When ReF6 (R-3) (at 1 GPa) is calculated with LDA, the density of states within about 0.2 eV of the Fermi level is 0.964 states/eV per atom, the spin polarisation near the Fermi level is 95.73 % and the largest spin moment on one atom is 0.684 μB.